orthorhombic CsCu5S3 / r2SCAN / electrons per atom (filled shells, Cs 5p): 6.0 / band centre from the valence band top (filled shells, Cs 5p): -9.48 eV / electrons per atom (filled shells, Cu 3d): 9.8 / band centre from the valence band top (filled shells, Cu 3d): -2.80 eV / electrons per atom (filled shells, S 3p): 5.0 / band centre from the valence band top (filled shells, S 3p): -4.32 eV
triclinic K4Na2Pd(HIO6)2·8H2O (P-1) / r2SCAN shifted to the HSE06 gap / onset of direct absorption at 1 per μm: 4.38 eV / calculated onset above band gap: 0.51 eV / onset of direct absorption at 10 per μm: 5.45 eV / direct absorption at 589 nm: 0.00 per μm / efficiency of an ideal solar cell 0.5 μm thick by direct absorption: 0.0 %
monoclinic Hf2Al6Si (C2/m) / r2SCAN / reflectance (450 nm): 64 % / reflectance (550 nm): 60 % / reflectance (633 nm): 62 % / reflectance (650 nm): 63 %
rhombohedral Mn3W(PO4)6 (R3) / r2SCAN+U / bulk modulus: 73 GPa
tetragonal MgZrIr4Zn2 (P4/mmm) / r2SCAN / interband ε2 (0.5 eV): 31 / interband ε2 (0.75 eV): 26 / interband ε2 (1 eV): 18 / interband ε2 (1.25 eV): 16 / interband ε2 (1.5 eV): 16 / interband ε2 (2 eV): 19
rhombohedral CaPb3Br8 (R-3m) / r2SCAN+rVV10 shifted to the HSE06 gap / onset of direct absorption at 1 per μm: 3.92 eV / calculated onset above band gap: 0.20 eV / onset of direct absorption at 10 per μm: 4.77 eV / direct absorption at 589 nm: 0.00 per μm / efficiency of an ideal solar cell 0.5 μm thick by direct absorption: 0.1 %
tetragonal La5Ag4In (P4/mmm) / r2SCAN / resistivity times mean free path along worst axis: 24.1 ×10⁻¹⁶ Ω m²
Sr3Zn2Ge2 (C2/m) / r2SCAN / field gradient Vzz (Zn): 10.4 ×10²¹ V/m² / field gradient's asymmetry (Zn): 0.29 / quadrupole coupling size (Zn): 30.6 MHz / highest NQR line (Zn): 9.03 MHz / field gradient Vzz (Ge): 13.3 ×10²¹ V/m² / field gradient's asymmetry (Ge): 0.33
cubic La7In (Fm-3m) / r2SCAN / interband ε2 (3 eV): 8.9 / interband ε2 (5 eV): 5.6
Am3O4Br (Cmcm) / r2SCAN / electron mass (along a): 3.1 m_e / electron mass (along c): 4.2 m_e / electron mass (along b): 47 m_e
Ba4Al3Ge5 (P-6m2) / r2SCAN / interband ε2 (3 eV): 12 / interband ε2 (5 eV): 7.0
rhombohedral Sc4Ni3Au (R-3m) / r2SCAN / mean Bader basin volume (Sc): 10.9 Å³ / mean Bader basin volume (Ni): 20.7 Å³ / mean Bader basin volume (Au): 27.3 Å³